- YAgSn2S4 (P2/m), +2% uniaxial strain along [001]: PBEsol calculated band gap 0.5 eV
- MgNi2Ga (P63/mmc): PET-OMat-S (machine-learned potential) bulk modulus 96 GPa